Q: What does r²SCAN give for electrons trapped by the film itself in a-Al$_{0.5}$N$_{0.5}$ (site average) (remark: the same calculation in HSE06 failed its lab check in oxides; a learned potential made the glass)?
A: The transition level ε(0/−1) measured from the VBM is 2.66 eV, the transition level ε(−1/−2) measured from the VBM is 2.58 eV and the transition level ε(0/−2) measured from the VBM is 2.62 eV.

Task: estimate the HSE06 result for Ag on Hf's site in amorphous HfSiO4 (mean over sites) (remark: this method failed its lab check; a learned potential made the glass).
Answer: transition level ε(0/−1) measured from the VBM 1.53 eV, transition level ε(0/−1) measured down from the CBM 4.41 eV, transition level ε(−1/−2) measured from the VBM 2.01 eV, transition level ε(−1/−2) measured down from the CBM 3.93 eV, transition level ε(−2/−3) measured from the VBM 2.27 eV and transition level ε(−2/−3) measured down from the CBM 3.67 eV

Q: What does r²SCAN give for W at the Hf position in a-Hf$_{0.1818}$Si$_{0.1818}$N$_{0.1818}$O$_{0.4545}$ (site average) (remark: the same calculation in HSE06 failed its lab check in oxides; a learned potential made the glass)?
A: The transition level ε(+2/+1) measured from the VBM is 1.51 eV, the transition level ε(+1/0) measured from the VBM is 2.16 eV and the transition level ε(0/−1) measured from the VBM is 3.01 eV.

Task: estimate the HSE06 result for C at the O position in a-Sr$_{0.2}$Ti$_{0.2}$O$_{0.6}$ (site average) (remark: this method failed its lab check; a learned potential made the glass).
Answer: transition level ε(−1/−2) measured from the VBM 3.31 eV, transition level ε(−1/−2) measured down from the CBM 1.50 eV, transition level ε(+1/−1) measured from the VBM 3.48 eV, transition level ε(+1/−1) measured down from the CBM 1.33 eV, transition level ε(0/−2) measured from the VBM 3.48 eV and transition level ε(0/−2) measured down from the CBM 1.32 eV

Q: What does r²SCAN give for Cd on Ga's site in amorphous Ga2O3 (mean over sites) (remark: the same calculation in HSE06 failed its lab check; a learned potential made the glass)?
A: The transition level ε(0/−1) measured from the VBM is 0.58 eV.

Task: estimate the r²SCAN result for interstitial N in amorphous Al3O3N (mean over sites) (remark: the same calculation in HSE06 failed its lab check in oxides; a learned potential made the glass).
Answer: transition level ε(−1/−3) measured from the VBM 2.27 eV and transition level ε(0/−3) measured from the VBM 2.05 eV

Q: What does r²SCAN give for electrons trapped by the film itself in amorphous ZnSnO3 (mean over sites) (remark: the same calculation in HSE06 failed its lab check; a learned potential made the glass; only 1 of 6 sites gave a value)?
A: The transition level ε(0/−2) measured from the VBM is 2.23 eV.

Q: What does HSE06 give for N on the O site in a-Si$_{0.3636}$N$_{0.1818}$O$_{0.4545}$ (site average) (remark: this method failed its lab check in oxides; a learned potential made the glass; HSE06 spreads holes too much in silica)?
A: The transition level ε(0/−1) measured from the VBM is 1.91 eV and the transition level ε(0/−1) measured down from the CBM is 3.54 eV.

Task: estimate the r²SCAN result for Ba at the Si position in a-N$_{0.5714}$Si$_{0.4286}$ (site average) (remark: the same calculation in HSE06 failed its lab check in oxides; a learned potential made the glass).
Answer: transition level ε(0/−1) measured from the VBM 0.85 eV, transition level ε(−1/−2) measured from the VBM 0.83 eV and transition level ε(0/−2) measured from the VBM 0.84 eV

Q: What does HSE06 give for Zn at the Al position in a-Al$_{0.4}$O$_{0.6}$ (site average) (remark: this method failed its lab check; a learned potential made the glass)?
A: The transition level ε(0/−1) measured from the VBM is 0.89 eV and the transition level ε(0/−1) measured down from the CBM is 4.57 eV.

Q: What does r²SCAN give for a Cu interstitial in a-Ti$_{0.3333}$O$_{0.6667}$ (site average) (remark: the same calculation in HSE06 failed its lab check; a learned potential made the glass)?
A: The transition level ε(+3/+2) measured from the VBM is 0.63 eV, the transition level ε(+2/+1) measured from the VBM is 1.68 eV, the transition level ε(+1/0) measured from the VBM is 2.83 eV and the transition level ε(0/−1) measured from the VBM is 2.97 eV.

Task: estimate the HSE06 result for Hf at the Nb position in a-Nb$_{0.2857}$O$_{0.7143}$ (site average) (remark: this method failed its lab check; a learned potential made the glass).
Answer: transition level ε(0/−1) measured from the VBM 1.06 eV and transition level ε(0/−1) measured down from the CBM 3.25 eV

Task: estimate the HSE06 result for interstitial Ti in amorphous La2O3 (mean over sites) (remark: this method failed its lab check; a learned potential made the glass).
Answer: transition level ε(+4/+3) measured from the VBM 3.38 eV, transition level ε(+4/+3) measured down from the CBM 1.40 eV, transition level ε(+3/+2) measured from the VBM 3.66 eV, transition level ε(+3/+2) measured down from the CBM 1.12 eV, transition level ε(+2/+1) measured from the VBM 4.06 eV and transition level ε(+2/+1) measured down from the CBM 0.71 eV

Q: What does HSE06 give for Ce at the La position in a-La$_{0.1818}$Si$_{0.1818}$O$_{0.6364}$ (site average) (remark: this method failed its lab check; a learned potential made the glass)?
A: The transition level ε(+1/0) measured from the VBM is 2.11 eV and the transition level ε(+1/0) measured down from the CBM is 3.73 eV.

Task: estimate the HSE06 result for As at the Al position in a-La$_{0.2}$Al$_{0.2}$O$_{0.6}$ (site average) (remark: this method failed its lab check; a learned potential made the glass).
Answer: transition level ε(+2/0) measured from the VBM 2.28 eV and transition level ε(+2/0) measured down from the CBM 2.98 eV

Task: estimate the HSE06 result for C at the O position in a-In$_{0.1429}$Ga$_{0.1429}$Zn$_{0.1429}$O$_{0.5714}$ (site average) (remark: this method failed its lab check; a learned potential made the glass).
Answer: transition level ε(+2/0) measured from the VBM 2.69 eV and transition level ε(+2/0) measured down from the CBM 0.00 eV